Q: What does r²SCAN give for the (100) surface of TmAu3 (space group Pmmn) (ending in TmAu3 over TmAu3)?
A: The mean tensile surface stress (τ$_{11}$ + τ$_{22}$)/2 is 1.8 N/m.